Calculated properties

GGA-PBEsol gives Co3Sn4 [C2/m, #12] (no spin) an a of 12.14 Å, a b-axis length of 3.992 Å, a cell length c of 5.154 Å, a density of 9.002 g cm⁻³ and a mean nearest-neighbor separation of 2.544 Å.
HSE06 hybrid DFT gives GeLa4P2Se [P2/m, #10] a computed bandgap of 0.00 eV.
HSE12s gives AlB4Mn2W [Pmmm, #47] a net magnetic moment μ of 0.99 Bohr magnetons per atom.
HSE06 hybrid DFT predicts that CoHf3Sb2Ti3 [P-62m, #189] has an elastic modulus C33 of 217.9 GPa, an elastic modulus C44 of 83.56 GPa, a ν (Hill average) of 0.261, a polycrystalline P-wave velocity of 4.984 km s⁻¹, a shear sound speed (polycrystalline) of 2.833 km s⁻¹ and a θD from the mean sound velocity of 352.4 K.
r2SCAN meta-GGA predicts that AgCuGa4Ni6 [I4/mmm, #139] (+1% biaxial strain in the (100) plane) has a cell length c of 18.12 Å, a density of 9.102 g cm⁻³, a mean nearest-neighbor separation of 2.457 Å, a shortest Ag–neighbor distance in the first coordination shell of 2.601 Å, a longest center-to-vertex distance in the Ag coordination polyhedron of 3.041 Å and an εzz (z normal to the (100) plane) of -0.866 %.
GGA-PBEsol gives AsB6P2Sb3 [P3m1, #156] a lowest optical phonon frequency at Γ (imaginary shown as negative) of 62.63 cm^-1.
mBEEF gives NiZnC4N4 [P42/mcm] an average electron effective mass of 1.85 m0.
HSE06+D3 predicts that C7H5As [Pc] has an average electron effective mass of 2.02 m0.
HSE06 hybrid DFT gives Mn2IrNi3Ga2 [P-4m2] a net magnetic moment μ of 1.14 Bohr magnetons per atom.
DD-PBE0 predicts that C5H4O3 [P2_1/c, #14] (at 8 GPa) has a computed bandgap of 5.40 eV.
LDA (VWN) gives CoCu3Pt2 [Pmmm, #47] (+1.5% biaxial strain in the (001) plane) an electronic density of states near the Fermi level (within about 0.2 eV) of 0.756 states/eV per atom, a DOS spin polarization near EF of -47.14 % and a maximum local spin moment of 1.831 μ_B.
rev-vdW-DF2 predicts that Mo3S8V [P-6m2, #187] (at 4.5 GPa) has a (V − V0)/V0 of -7.119 %.